DFT results

formula  symmetry  case  functional  σ (uniaxial, tension positive) [GPa]
NiCu3Al4  Pmmm  +3.6% uniaxial strain along [100]  DFT (PBEsol)  1.043